According to r2SCAN, a near-interface V_As in a pseudomorphic Al0.25Ga0.75As/GaAs(001) heterostructure (9.2 Å into the GaAs from interface 1, at a site bonded to 4 Ga, Fermi level at the VBM of GaAs, against grey As) (remark: one site in one model; the defect moves or rebonds away from this site; not converged with the cell's size; not checked against measurements) has a formation energy (charge -2) of 4.90 eV and a formation energy (charge -3) of 5.40 eV.